With r²SCAN, we obtain for YGa6 on GaN(0001) an interface energy of 1.31 J/m².

With r²SCAN, we obtain for TiRe/Si(111) an interface energy of 0.28 J/m².

Calculations on the cubic CdSe(110)/zinc-blende AlSb(110) interface with r²SCAN+rVV10 yield a work of separation of 1.28 J/m², a shortest distance across of 2.44 Å and an interface dipole of -0.01 eV.

With r²SCAN+rVV10, we obtain for the tetragonal CdSnAs2(110)/tetragonal InGaAs2(100) [zincblende (110)] interface a work of separation of 1.42 J/m², a shortest distance across of 2.43 Å and an interface dipole of -0.14 eV.